First-principles data

[r2SCAN] Fe-Mn-Ni compound FeMnNi₃ in Cmcm: net magnetic moment μ = 1.80 μB per atom
[r2SCAN] Cr3Al2B2 in Cmmm, +2% biaxial strain in the (001) plane, other dimensions held (remark: not the ground state): net magnetic moment μ = 0.55 μB per atom
[r2SCAN] Ti-Fe-Co compound Ti₂FeCo₉ in P4/mmm (remark: doubtful): net magnetic moment μ = 1.18 μB per atom
[r2SCAN] Co2PdFe4 in I4mm: net magnetic moment μ = 2.19 μB per atom
[PBEsol] LaNd₂SnO (lanthanum neodymium tin oxide) in P4/mmm (remark: doubtful: the cells may be in different spin or electronic states, so their differences needn't come from the stated change): net magnetic moment μ = 1.60 μB per atom
[rMS-RPBEl] MoRuIrO₆ (molybdenum ruthenium iridium oxide) in P-3m1 (remark: doubtful: the run may have ended in a false, metastable or unconverged electronic or spin state): net magnetic moment μ = 0.00 μB per atom
[vdW-DF] Co-Pt-Rh compound CoPt₁₂Rh₃ in P4/mmm: net magnetic moment μ = 0.23 μB per atom
[PBEsol] PbCuPt₂O₆ (lead copper platinum oxide) in Cmmm, lattice parameters set to PbPdPt₂O₆ values: net magnetic moment μ = 0.05 μB per atom
[r2SCAN] diaboleite (H₄Pb₂CuO₄Cl₂): net magnetic moment μ = 0.08 μB per atom
[r2SCAN] Co5Ni4 in I4/mmm, +1.5% shear strain between [001] and [110]: net magnetic moment μ = 1.29 μB per atom
[r2SCAN0] InNiF₃ (indium nickel fluoride) in Pm-3m: net magnetic moment μ = 0.00 μB per atom
[r2SCAN+rVV10] Mn₃TeO₆ in R-3: net magnetic moment μ = 1.50 μB per atom
[LDA] Mg₃Mn₃Se₂Te₄ in P3m1: net magnetic moment μ = 1.24 μB per atom
[PBEsol+SOC] U-Ni-Al compound U₂Ni₃Al in P6₃/mmc (remark: doubtful): net magnetic moment μ = 0.20 μB per atom
[LDA] ordered FeIn₀.₂Al₀.₈ in P4/mmm: net magnetic moment μ = 0.53 μB per atom
[PBEsol+SOC] Ti-Co compound TiCo₇ in P-6m2 (remark: doubtful): net magnetic moment μ = 1.06 μB per atom